{"formula": "wurtzite GaN with Be on 6.25% of the cation sites and compensating vacancies on 2.08% of the N sites", "case": "stress-free, one quasi-random Ga45Be3N47 cell, lowest unconstrained path found for polarization reversal in 48 formula units", "xc": "HSE06 on r2SCAN+rVV10 geometries", "remark": "not checked against measurements", "polarisation switching barrier [meV per formula unit]": 104.0}
{"formula": "Pca2₁ ZrO₂ with 6.25% Si on the cation sites", "case": "stress-free, one Zr₃₀Si₂O₆₄ SQS, homogeneous ferroelectric reversal, oxygen shifting across the cation planes via the Pbcm phase", "xc": "DFT-LDA", "remark": "not checked against measurements", "polarisation switching barrier [meV per formula unit]": 166.3, "relative energy of the reversed state (initial state = 0, dopants not redistributed) [meV per formula unit]": 0.1, "spontaneous polarization Ps (half the switched charge along c) [μC/cm²]": 78.8}
{"formula": "wurtzite-type GaN with indium substituted on 33.3% of the cation sites", "case": "(0001) layer, +2% biaxial strain, one quasi-random Ga₃₂In₁₆N₄₈ structure, lowest polarization-inversion path found with no constraint on the path, 48 formula units", "xc": "r2SCAN+rVV10", "remark": "not checked against measurements", "polarisation switching barrier [meV per formula unit]": 100.8}
{"formula": "Hf₀.₅Zr₀.₅O₂, polar orthorhombic phase (Pca21)", "case": "(001) thin film, in-plane biaxial strain -2%, one Hf₁₆Zr₁₆O₆₄ quasirandom supercell, homogeneous ferroelectric switching along the polar/spacer layer-exchange path", "xc": "HSE06 on r2SCAN+rVV10 geometries", "remark": "not checked against measurements", "polarisation switching barrier [meV per formula unit]": 60.8}
{"formula": "polar orthorhombic (Pca21) Hf0.5Zr0.5O2 with W on 12.5% of the cation sites and compensating vacancies on 6.25% of the cation sites", "case": "stress-free, one quasi-random Zr14Hf12W4O64 cell, uniform polarization reversal through the tetragonal structure", "xc": "HSE06 on r2SCAN+rVV10 geometries", "remark": "not checked against measurements; the polar phase is strongly distorted; the tetragonal structure is distorted", "polarisation switching barrier [meV per formula unit]": 85.0}
{"formula": "Pca2₁ Hf₀.₅Zr₀.₅O₂ with 6.25% Ce on the cation sites", "case": "Hf₁₅Zr₁₅Ce₂O₆₄ SQS (one configuration), (001) film strained biaxially by -1%, collective polarization reversal, anions crossing the cation planes, Pbcm-mediated", "xc": "r²SCAN", "remark": "not checked against measurements", "polarisation switching barrier [meV per formula unit]": 155.1, "relative energy of the reversed state (initial state = 0, dopants not redistributed) [meV per formula unit]": -0.1, "spontaneous polarization Ps (half the switched charge along c) [μC/cm²]": 69.2}
{"formula": "wurtzite Ga0.75Sc0.25N with La on 16.7% of the cation sites", "case": "stress-free, one quasi-random Ga28Sc12La8N48 cell, uniform polarization reversal through the layered hexagonal structure", "xc": "HSE06 on r2SCAN+rVV10 geometries", "remark": "not checked against measurements", "polarisation switching barrier [meV per formula unit]": 219.3}
{"formula": "Ca-substituted wurtzite Al₀.₇₅Sc₀.₂₅N, 12.5% on cation sites, with 4.17% of N sites vacant to compensate", "case": "stress-free, single Al₃₀Sc₁₂Ca₆N₄₆ special quasirandom structure, lowest-barrier path found without constraints for polarization reversal in 48 formula units", "xc": "HSE06 on r2SCAN+rVV10 geometries", "remark": "not checked against measurements", "polarisation switching barrier [meV per formula unit]": 58.5}
{"formula": "Pca2_1 Hf₀.₅Zr₀.₅O₂:V with 12.5% V and 3.12% charge-compensating vacancies, both on the cation sublattice", "case": "stress-free, single Zr₁₄Hf₁₃V₄O₆₄ special quasirandom structure, lowest-barrier path found without constraints for polarization reversal in 32 formula units", "xc": "r2SCAN+rVV10", "remark": "not checked against measurements", "polarisation switching barrier [meV per formula unit]": 33.7}
{"formula": "polar Pca2₁ phase of Hf₀.₅Zr₀.₅O₂ with 6.25 cat.% V and N on 3.12% of anion sites", "case": "stress-free, single Hf₁₅Zr₁₅V₂O₆₂N₂ special quasirandom structure, lowest-barrier path found without constraints for polarization reversal in 32 formula units", "xc": "r²SCAN", "remark": "not checked against measurements", "polarisation switching barrier [meV per formula unit]": 45.3}
{"formula": "wurtzite-type GaN with boron substituted on 4.17% of the cation sites", "case": "film orientation (0001), biaxial strain -2%, one Ga₄₆B₂N₄₈ SQS, switching path: uniform, via layered hexagonal", "xc": "GGA-PBEsol", "remark": "not checked against measurements", "polarisation switching barrier [meV per formula unit]": 600.9, "relative energy of the reversed state (initial state = 0, dopants not redistributed) [meV per formula unit]": 0.0}
{"formula": "Pca2_1 Hf₀.₅Zr₀.₅O₂:Y with 6.25% Y on the cation sublattice and 1.56% compensating plus 3.12% uncompensated V_O on the O sublattice", "case": "stress-free, one Hf₁₅Zr₁₅Y₂O₆₁ SQS, homogeneous ferroelectric reversal, oxygen shifting across the cation planes via the Pbcm phase", "xc": "r2SCAN+rVV10", "remark": "not checked against measurements", "polarisation switching barrier [meV per formula unit]": 143.0, "relative energy of the reversed state (initial state = 0, dopants not redistributed) [meV per formula unit]": 16.5, "spontaneous polarization Ps (half the switched charge along c) [μC/cm²]": 66.3}